## PmN in Fm-3m
DFT-r2SCAN results
dNN(Pm–N): 2.55 Å